First-principles data

| compound | system | functional | remark | log10 of the uptake rate on Ru(0001) over that on SiOCH (250 °C) | log10 of the uptake rate on Ru(0001) over that on SiOCH (350 °C) |
|---|---|---|---|---|---|
| clean Ru(0001) vs. SiOCH modelled as methylated a-SiO2 with 2.8 Si-CH3/nm² and 1.4 OH/nm² | initial uptake of (2,4-dimethylpentadienyl)(ethylcyclopentadienyl)ruthenium after the inhibitor aniline (100 Pa; a full layer wherever it stays), precursor pressure of 10 Pa | transition-state theory on r²SCAN+rVV10 (no better than guessing on published processes) | this method missed its lab check on sticking probabilities; first steps on ideal surfaces, not a film's selectivity; one patch of a glass that a learned potential made; the slab may have a lower form; this approach missed its lab check on selectivity; uptake on Ru(0001) may be too high; uptake on SiOCH is rough | 11.0 | 9.5 |